Q: What does hybrid DFT (HSE06) give for Ti2PtSi2 (No. 71)?
A: The lowest optical phonon at the zone centre (negative if imaginary) is 129.7 cm⁻¹.

Task: estimate the DFT (r2SCAN) result for TaNb4Mo (No. 65) (uniaxially strained by -1% along [100]).
Answer: density of states within about 0.2 eV of the Fermi level 1.165 states/eV per atom, energy relative to the unstrained cell 0.979 meV/atom and uniaxial stress, positive in tension -1.787 GPa

Q: What does PBEsol+DMFT give for VTaP2 (No. 164) (fixed VWP2 cell)?
A: The largest lasting moment of a d shell in the paramagnet is 0.227 μB, the largest instantaneous moment of a d shell is 1.856 μB and the mass enhancement of the quasiparticles is 1.196.

Q: What does hybrid DFT (HSE06) give for BaCa3O4 (Cmmm)?
A: The volume is 15.7 Å³ per atom.

Q: What does SOGGA give for Sr2TiGeO6 (Fm-3m)?
A: The volume is 11.3 Å³ per atom.

Q: What does DFT (PBEsol) give for LaAuIn5 (No. 123)?
A: The density of states within about 0.2 eV of the Fermi level is 0.434 states/eV per atom, the shear modulus (Hill average) is 26.13 GPa, the Young's modulus (Hill average) is 69.10 GPa, the elastic constant C11 is 109.1 GPa, the elastic constant C12 is 32.06 GPa and the elastic constant C13 is 50.50 GPa.

Task: estimate the DFT (LDA) result for WMn2Pt (No. 123) (uniaxially strained by +1.6% along [110]).
Answer: magnetic moment 0.37 μB per atom

Q: What does PET-OMat-S (machine-learned potential) give for Ta3GeAs5 (No. 5)?
A: The shear modulus (Hill average) is 57.69 GPa, the Young's modulus (Hill average) is 152.6 GPa, the highest zone-centre vibration of the computed cell is 213.0 cm⁻¹, the energy of mixing from TaGe2 and TaAs2 in the P6222 structure is 10.51 meV/atom, the Poisson's ratio (Hill average) is 0.323 and the longitudinal speed of sound in a polycrystal is 4.520 km/s.

Q: What does hybrid DFT (HSE06) give for zinc-blende AlAs (F-43m) (+1% biaxial strain in the (111) plane)?
A: The calculated band gap is 2.16 eV.
In experiments on unstrained AlAs (F-43m), the band gap is 2.17 eV (300 K, indirect).

Q: What does DFT (r2SCAN) give for Mo3Cu2Al3 (No. 156)?
A: The resistivity from phonons at 300 K (in the basal plane) is 64.83 μΩ cm, the resistivity from phonons at 300 K (along c) is 170.2 μΩ cm, the electron-phonon coupling constant λ is 0.540 and the electrons' mean free path at 300 K is 3.009 nm.

Q: What does r2SCAN+D3(BJ) give for In3GaTe2Se2 (No. 160) (sheared by +0.75% between the [1-100] and [11-20] axes)?
A: The lowest optical phonon at the zone centre (negative if imaginary) is 17.21 cm⁻¹.

Task: estimate the DFT (PBEsol) result for Ru2GaAl (P4/mmm).
Answer: phonon-limited resistivity at 300 K 8.4 μΩ cm